Simulation summary

DFT-PBEsol predicts that a neutral S vacancy (3-fold site) in Cs4Au6S5 (space group P31m) (30-atom cell) has a mean outward shift of the defect site's first shell of neighbours of -0.275 Å and a largest shift of a host atom of 0.496 Å. PET-MAD-S 1.6 (machine-learned potential) gives a phosphorus atom occupying a silicon lattice site in silicon carbide (space group R-3m) (on 1 of 14 sublattice sites) a substitution energy of 0.43 eV. DFT-PBE gives a (0001) slab of quartz (silica) (space group P3_121) (t_film = 5.5 Å) a mean distance to the nearest neighbour of 1.582 Å, a distance between the film's outermost nuclei of 4.659 Å and a shortest distance between two atoms of 1.527 Å. MACE-MPA-0 (machine-learned potential) predicts that Al2AsIn2Sb3 (space group Amm2) has a bulk modulus of 47 GPa. PBE0@PBE gives a two-dimensional crystal of lead bromide (space group P-3m1) (1-layer) an electron affinity of 3.60 eV. DFT (LDA) gives scandium monogermanide(010) (space group Cmcm) (t_film = 10.0 Å) a work function of 2.66 eV. PET-OMat-S (machine-learned potential) gives Hf2N5TiVZr (space group Imm2) a transverse speed of sound in a polycrystal of 3.232 km/s and an elastic Debye temperature of 485.9 K. DFT (LDA) predicts that AlAs2Ga2Sb (space group P3m1) has a computed band gap of 0.00 eV. DFT-PBEsol predicts that GaInSb2(11-20) (space group P3m1) (t_film = 6.7 Å) has an electron affinity of 4.45 eV. PET-OMAD-S (machine-learned potential) predicts that CdMgSe2(11-20) (space group P3m1) (t_film = 6.4 Å) has a surface energy of 0.40 J/m². SevenNet-0 (machine-learned potential) predicts that Br2ClCs2I3Pb2 (space group Fmmm) (remark: doubtful: the cell and its end members may not have kept one structure) has an energy of mixing from CsPbCl2Br and CsPbI2Br in the P4/mmm structure of 3.92 meV/atom. DFT (r2SCAN) predicts that a neutral nitrogen self-interstitial in Ga3InN4 (space group P6_3mc) (periodic cell with 48 atoms) has a largest shift of a host atom of 0.750 Å.